{"compound": "Fe4Pt3Au", "space_group": "I4/mmm", "system": "(100) surface", "method": "r2SCAN", "work function [eV]": 4.47}
{"compound": "Ni3Ga2Al", "space_group": "P-3m1", "system": "(0001) surface, no spin", "method": "r2SCAN", "work function [eV]": 4.63}